Calculated properties

At the Stillinger-Weber (force field) level, Cd4S2SeTe (space group P3m1) (remark: without LO-TO splitting) shows a highest-frequency Γ mode without LO–TO splitting of 362 cm⁻¹.
According to PET-OMat-S (machine-learned potential), Sc4YN5 (space group C2/m) (ε_biax = +2% in the (001) plane) has a strain energy of 11.49 meV per atom and a mean biaxial stress (tension positive) of 7.284 GPa.
According to PET-OMat-S (machine-learned potential), SbAlP2 (space group R3m) has a heat of formation of -0.1 eV/atom.
According to LDA, M'-yttrium tantalate (space group P2/c) has an electron effective mass m* of 1.57 m_e.
At the PET-MAD-S 1.6 (machine-learned potential) level, antiperovskite La3AlN (space group Pm-3m) shows an atomic volume of 26 Å^3/atom.
According to PBEsol, ordered Ge1.5Si1.5N4 (space group C2) has an atomic volume of 10 Å^3/atom.
At the GFN1-xTB (tight binding) level, B2NP (space group R3m) shows an electron effective mass m* of 0.70 m_e.
At the MS2 level, Ga2CS (space group R3m) (-1% uniaxial strain along [0001]) shows an atomic volume of 16 Å^3/atom.
According to LDA, wurtzite mercury telluride (ε_biax = +1.5% in the (11-20) plane) has a strain perpendicular to the (11-20) plane of -1.535 %.
According to MACE-MPA-0+D3(BJ) (machine-learned potential), ordered Mg0.25Zn0.75O (space group R3m) (uniaxial [1-100] strain of -3%, laterally clamped) has a strain energy of 7.357 meV per atom and a longitudinal stress in uniaxial tension (+) or compression (−) of -6.505 GPa.
At the HSE06@PBE level, t-zirconia (ε_biax = -2.4% in the (110) plane) shows a theoretical direct band gap of 5.983 eV. Experimentally, ZrO2 (tetragonal, P42/nmc) has a smallest direct gap of 5.87 eV (film, nanostructure, 5 nm layers in Al2O3 nanolaminate, Al2O3 absorption subtracted, optical transmission and reflection).
According to rev-vdW-DF2, molybdomenite (lead selenite) (under uniaxial strain of +1% in the [100] direction) has a harmonic average of the effective mass of holes over crystal directions of 2.101 m_e, a strain energy of 0.249 meV per atom and a longitudinal stress in uniaxial tension (+) or compression (−) of 0.615 GPa.
At the PBEsol level, Hf2PbSrO6 (space group P4/mmm) (remark: without LO-TO splitting) shows a highest-frequency Γ mode without LO–TO splitting of 781 cm⁻¹.
According to optB88-vdW, LaAu3SiAl (space group P2/m) (uniaxial [100] strain of -4.5%, laterally clamped) has a theoretical electronic band gap of 0.0 eV.
According to PBE, Ge2ZrHfO6 (space group Amm2) (in the Ge2ZrTiO6 lattice) has a harmonic average of the effective mass of holes over crystal directions of 0.819 m_e.
According to PBEsol, AlGa5N6 (space group R3) has a harmonic average of the effective mass of holes over crystal directions of 0.469 m_e.
According to r²SCAN, pyrite-type magnesium ditelluride has an electron effective mass m* of 0.51 m_e.
At the optB88-vdW level, AlB7P8 (space group Pmm2) shows a theoretical direct band gap of 0.663 eV.
According to PBE, Y2ScNbO7 (space group Cm) (+1.2% biaxial strain in the (010) plane) has an atomic volume of 16 Å^3/atom.
According to PBE, YGa2BN4 (space group Pm) (on the lattice of ScGa2BN4) has a harmonic average of the effective mass of holes over crystal directions of 1.268 m_e.
According to MACE-MPA-0 (machine-learned potential), layered LiNiO2 (space group R-3m) has an atomic volume of 9 Å^3/atom.
At the SevenNet-l3i5 (machine-learned potential) level, TiPbSr2O6 (space group Fm-3m) (remark: without LO-TO splitting) shows a highest-frequency Γ mode without LO–TO splitting of 763 cm⁻¹.
According to PBE+D3, P4O3S3 (space group C2) (remark: doubtful) has a harmonic average of the effective mass of holes over crystal directions of 1.298 m_e.
According to AM05, Cd5S2SeTe2 (space group I-4m2) (under uniaxial strain of -2.4% in the [001] direction) has an atomic volume of 29 Å^3/atom.